Calculated properties

When substitutional zinc on the aluminum site (Zn_Al) (site 3 of 3) in Ag4 Al5 Ca2 (space group #69) (substitution level 1/15) is calculated with HSE06, the DOS within ~0.4 eV of EF is 0.266 states/eV per atom.
We ran HISS on Ru6 Ta2 Ti3 W1 (space group #71) and found that its DOS within ~0.4 eV of EF is 0.272 states/eV per atom and its mixing energy relative to Ta5WRu6 and Ti5WRu6 in the Immm structure is 46.75 meV atom⁻¹.
When Np1 Sb1 Se1 (space group #129) is calculated with LDA, the DOS within ~0.4 eV of EF is 2.151 states/eV per atom, the spin polarization P close to the Fermi level is 88.05 % and the maximum atom-resolved spin moment is 3.705 μB.
We ran r2SCAN+rVV10 on substitutional lithium on the silicon site (Li_Si) in Ni2 Si2 Zr1 (space group #139) (substitution level 1/10) and found that its DOS within ~0.4 eV of EF is 0.613 states/eV per atom.
When hexagonal zirconium monoxide (space group #189) is calculated with rMS-RPBEl, the DOS within ~0.4 eV of EF is 0.066 states/eV per atom.
We ran r2SCAN+D3(BJ)-ATM on substitutional phosphorus on the selenium site (P_Se) in Se2 Te1 Y4 (space group #166) (x_P = 25%) and found that its DOS within ~0.4 eV of EF is 0.580 states/eV per atom.
When a neutral missing scandium atom (v_Sc) (12-fold site) in Bi2 Ru1 Sc6 (space group #189) (27-atom simulation cell) is calculated with PBEsol, the DOS within ~0.4 eV of EF is 0.976 states/eV per atom.
We ran PBEsol on substitutional lead on the copper site (Pb_Cu) in As2 Au1 Ba2 Cu1 (space group #187) (substitution level 1/4) and found that its DOS within ~0.4 eV of EF is 0.282 states/eV per atom.
We ran N12 on La2InGe2 (space group P4/mbm) and found that its DOS within ~0.4 eV of EF is 0.536 states/eV per atom.
We ran HISS on substitutional phosphorus on the sulfur site (P_S) (site 4 of 10) in Hf2 Nb1 S10 Zr2 (space group #156) (substitution level 1/30) and found that its DOS within ~0.4 eV of EF is 0.231 states/eV per atom.
We ran AM05 on neutral antisite niobium on the titanium sublattice (Nb_Ti) in Nb2 Pt1 Ti1 (space group #131) (32-atom simulation cell) and found that its DOS within ~0.4 eV of EF is 0.924 states/eV per atom.
When In5N2As2Sb (space group Cm) is calculated with HSE06, the DOS within ~0.4 eV of EF is 0.084 states/eV per atom.
When a neutral tantalum self-interstitial (Ta_i) in Pt1 Ta1 Te5 (space group #11) (28-atom simulation cell) is calculated with LDA, the DOS within ~0.4 eV of EF is 0.356 states/eV per atom.
We ran r²SCAN on Ag8 Ga4 Sr1 (space group #2) and found that its DOS within ~0.4 eV of EF is 0.286 states/eV per atom.
When substitutional niobium on the tantalum site (Nb_Ta) in a sheet of Hf2 S1 Se5 Ta1 (substitution level 1/5) is calculated with HSE12s (remark: doubtful: the cells may differ in a second way, such as a distortion that only some of them made, so their differences needn't come from the stated change), the DOS within ~0.4 eV of EF is 0.252 states/eV per atom.
When substitutional bismuth on the titanium site (Bi_Ti) (4-fold site) in Ba1 O6 Ti4 (space group #123) (substitution level 1/12) is calculated with HSE06, the DOS within ~0.4 eV of EF is 0.207 states/eV per atom.